[DFT (PBEsol)] Co₂ZnSn in No. 123, FM: net spin moment = 0.1 μ_B/atom